First-principles data

Formula	Symmetry	Case	Functional	Calculated band gap [eV]
NaTe	Pbam, #55	-	hybrid DFT (HSE06)	0.77
HfSnO4	-	(001)-oriented film, around 10 Å in thickness, indices relative to the ordered structure's axes, outermost O exchanged for Se	DFT (r2SCAN)	0.47
SrMg5P4	P-3m1, #164	-	HISS	2.18
NbAuAl	P63/mmc, #194	(11-20) surface, 8.8 Å thick layer	hybrid DFT (HSE06)	0.00
La2NBi	P4/nmm, #129	(100) surface, 4.8 Å thick layer	DFT (r2SCAN)	0.94
CdGaBiTe	R3m	-	DFT (PBEsol)	0.00
Hf3Zr3AuSb2	P-62m	(10-10) surface, 20.0 Å film	r2SCAN+SOC	0.00
IrPt8	I4/mmm	(001) surface, 3.9 Å film	hybrid DFT (HSE06)	0.00
Ta4Se3S3	Pm	-	HISS+SOC	0.00
Ni3Fe	P4/nmm, #129	-	SOGGA	0.00
FrK2NbO4	I-42m	(100) surface, 13.0 Å film	hybrid DFT (HSE06)	4.36
RhPt2Cu8	C2/m, #12	(001) surface, 11.1 Å thick layer	hybrid DFT (HSE06)	0.00